tetragonal TaSi3Ge4 (P-4m2, #115) was studied in PW91, where its enthalpy of formation equals 0.37 eV atom⁻¹.
rock-salt BaTe (Fm-3m) was studied in HSEsol, where its computed E_g equals 2.24 eV.
NiAl2 (P-3m1) was studied in GGA-PBEsol, where its volume equals 13.5 Å³/atom.
A free-standing 2D crystal of GaIn3Te4 was studied in GGA-PBEsol, where its mean nearest-neighbour distance equals 2.717 angstrom, its z_max − z_min of the atomic positions equals 5.544 angstrom, its lattice constant a equals 4.215 angstrom, its unit-cell parameter b equals 7.310 angstrom and its Te-site bond length averaged over the 3 nearest neighbours equals 2.795 angstrom.